tetragonal (P42/nmc) ZrO₂ co-doped with 12.5 at.% La and 6.25 at.% Mo (cation basis), stress-free, Zr₂₆La₄Mo₂O₆₄ SQS supercell, one configuration | DFT-PBEsol (remark: not checked against measurements; the tetragonal cell is distorted, and is tetragonal only on average) | smallest pseudocubic lattice constant 5.142 Å | middle pseudocubic lattice parameter 5.157 Å | max(a_pc, b_pc, c_pc) 5.274 Å
heavily doped CdTe (F-43m) with 3.12% substitution of Te by Sb ([Sb] = 4.5×10²⁰ cm⁻³), periodic impurity array (q = 0), undoped r2SCAN+rVV10 latt. params., w/o SOC | DFT-r2SCAN (remark: the same calculation in HSE06 missed its lab check) | blue shift of the absorption edge 0.133 eV
Ge(111) with a single hydrogen atom chemisorbed on each first-layer germanium atom, etch step Cl2(g) → Cl (on a further Ge) + Cl (on the site's neighbour Ge), with the surface's Ge-Ge and Ge-Ge parted, and Ge-H formed (the first reaction of Cl2 near the Ge-Ge back bond of (*Ge)3GeH), 1.25 nm² surface cell | RPBE//r²SCAN+rVV10 (remark: r2SCAN+rVV10 missed its lab check on barriers; a lower path may exist; another bond may react more easily) | E_a (from the adsorbed state) 0.51 eV | transition-state energy relative to the separated reactants 0.63 eV | backward activation energy E_a,b 1.22 eV | overall E_a (max. rise from any state to a later state) 0.63 eV
Si(111):F with one F on every top-layer Si atom, plus 5.2 adsorbed F per nm², reaction F(g) → F(surface), 1.15 nm² surface cell | r²SCAN+rVV10 (remark: this method missed its lab check on metals; a rebuilt layer, which a real surface needn't reach) | mean energy change of the reaction on going from zero to this coverage -4.79 eV
the reaction CH3CH2I* → CH2CH2I* + H* on Rh(111) precovered with 1.9 acac per nm², 1.57 nm² cell, acac: acetylacetonate | optB88-vdW//rev-vdW-DF2 (remark: not checked against measurements; an adsorbed state may be short-lived) | reaction energy with each species adsorbed separately 0.45 eV
(0001)-cut slab of B4 (wurtzite, P63mc) ZnO with 7 cationic layers and vacuum on both sides, 2×2 surface cell, positive face with 2 OH⁻ added, negative face with 2 H⁺ added, 1 Be replacing Zn per 36 Å² cell, located in the middle layers | LDA on r²SCAN+rVV10 geometries (remark: not checked against measurements; sensitive to the arrangement of H; its sign can depend on which middle layer the dopants took) | vacuum-level offset of the doped film minus that of the undoped film (positively polarized surface relative to negatively polarized surface) 0.16 eV
monoclinic hafnium(IV) oxide, W_{Hf}-Si_{Hf}, charge -2, spin 1, about C1 symmetry, nucleus: O with 3 Hf at 2.07 to 2.12 Å, 3.84 Å from the atom with the most spin | DFT-HSE06 (remark: may be spin-contaminated) | ¹⁷O hyperfine coupling (A_xx + A_yy + A_zz)/3 23.0 MHz | ¹⁷O dipolar hyperfine coupling T (A∥ = a_iso + 2T) 2.48 MHz | ¹⁷O quadrupole coupling constant 0.94 MHz | η 0.47 | net spin within the atom's Voronoi cell -0.052 electrons | s-orbital spin population in the atom's PAW sphere -0.005 electrons
third transition state in the aqueous cleavage of the Si-O bond of Si(OH)F₂-OSiH₃ (a cluster model of SiO₂) by water, 6 further explicit waters, in pure water, associative path; at this point: Si-O breaks and H transfer | ωB97M-V/SMD//B3LYP-D4 | Si-O Wiberg bond order (bond to the leaving group) 0.24 | q_IAO(central Si) 2.00 e | leaving O atom charge (IAO) -0.88 e